Calculations on WTeSe (P-6m2) (at 600 K) with r2SCAN+rVV10 yield an intragrain lattice thermal conductivity along a for a grain size of 100 nm of 10 W/mK, a κL along b in a single 100 nm grain of 10 W/mK and a κL along c in a single 100 nm grain of 0.30 W/mK.

With r²SCAN, we obtain for sulvanite-type Cu3TaS4 a gravimetric heat capacity (T = 300 K) of 0.366 J/(g K).